compound & symmetry & method & formation energy per atom [eV/atom] \\
\hline
ScAlSn & Cmcm & PET-OMat-S (machine-learned potential) & -0.39 \\